Simulation summary

vdW-DF-cx gives Fe2InSi (P4/mmm, no. 123) (AFM, alternating (100) planes) (remark: doubtful: it includes the strain energy of another functional's geometry) a relative energy vs. the run started from ferromagnetic order of 12.38 meV per Fe atom.